We ran HSE06 on Mn2OSe in I-42d (remark: not the ground state) and found that its average electron effective mass is 0.15 m0. We ran MACE-MPA-0 (machine-learned potential) on Zr2CO in R-3m and found that its bulk modulus K is 224 GPa. When Al2GaB2P5 in Cm (+3% uniaxial strain along [010]) is calculated with HSE06, the lattice constant a is 19.00 Å, the length of lattice vector b is 3.668 Å, the length of lattice vector c is 5.014 Å, the mass density is 2.958 g cm⁻³, the mean distance to the closest neighbouring atom is 2.121 Å and the shortest center-to-vertex distance in the Ga coordination polyhedron is 2.320 Å. When TiTa3 in C2/m is calculated with optB86b-vdW, the density of states within about 0.4 eV of the Fermi energy is 1.512 states/eV per atom. We ran PET-OMat-S (machine-learned potential) on RbH2SI in Pmma and found that its V/N is 35 Å^3/atom. When HgSbP in Cm (-0.8% uniaxial strain along [010]) is calculated with r²SCAN, the density of states within about 0.2 eV of the Fermi energy is 0.062 states/eV per atom. We ran PET-OMAD-S (machine-learned potential) on HfZr2CN2 in I4mm and found that its G_Hill is 151.5 GPa, its Hill-averaged Young's modulus is 374.4 GPa, its elastic constant C11 is 431.7 GPa, its elastic constant C12 is 187.1 GPa, its elastic constant C13 is 96.03 GPa and its elastic constant C33 is 502.4 GPa. We ran r²SCAN on La4GaPS2 in P2/m (on the lattice of Y4GaPS2) and found that its λe-ph is 0.256 and its average distance an electron travels between collisions at 300 K is 8.380 nm. We ran HSE06 on Mg2Zn4SbAs3 in Cm (remark: doubtful: it includes the strain energy of another functional's geometry) and found that its formation energy per atom is -0.4 eV per atom. When PbSi7C2Ge6 in Imm2 is calculated with HSE06, the V/N is 19 Å^3/atom. When In5P2Bi3 in I-4m2 is calculated with HSE06, the formation energy per atom is -0.1 eV per atom. When HfRuTiSi2 in I-4m2 is calculated with MACE-MPA-0 (machine-learned potential), the formation energy per atom is -0.7 eV per atom. We ran LDA on BaTiF6 in Fm-3m and found that its bulk modulus K is 59 GPa. We ran PBEsol on WNi2 in P6/mmm and found that its calculated VBM–CBM gap is 0.0 eV. We ran PET-OMAD-S (machine-learned potential) on K2TlInCl8 in I-4 (at 1 GPa) and found that its V/N is 28 Å^3/atom. When HfGeO4 in P-421m is calculated with BLYP, the formation energy per atom is -2.6 eV per atom. We ran PBEsol on Sr3Al2As3P in C2 and found that its V/N is 26 Å^3/atom. We ran LDA on LiYPdSi in F-43m and found that its V/N is 16 Å^3/atom. We ran rVV10 on Mg2Al2Te4Se in P-3m1 (+1% uniaxial strain along [1-100], other dimensions held) and found that its E_strained − E_unstrained is 0.611 meV atom⁻¹ and its uniaxial stress (tension positive) is 0.663 GPa. When MgCdZnTe3 in P63mc is calculated with r2SCAN-L (remark: doubtful: it includes the strain energy of another functional's geometry), the formation energy per atom is -0.7 eV per atom. We ran PET-OMat-S (machine-learned potential) on MgHg4S3Te2 in I-4m2 and found that its V/N is 30 Å^3/atom. When La3RuZn2 in P4/mmm (-0.8% biaxial strain in the (001) plane) is calculated with HSE06 (remark: without LO-TO splitting), the highest-frequency Γ mode without LO–TO splitting is 139 cm^-1. When Zr2N2O in C2/m is calculated with HSE06, the V/N is 15 Å^3/atom. We ran LDA on Ti3Ir2PtAl3 in P-62m and found that its density of states within about 0.2 eV of the Fermi energy is 0.469 states/eV per atom.